First-principles data

With EAM (force field), we obtain for FeCoPt₂(100) (I4/mmm) (7.5 Å thick film) a surface energy per unit area of 2.63 J/m².
Calculations on Sc₃Pd₂Cu(110) (P4/mmm) (4.6 Å thick film) with PBEsol yield a surface energy per unit area of 1.33 J/m².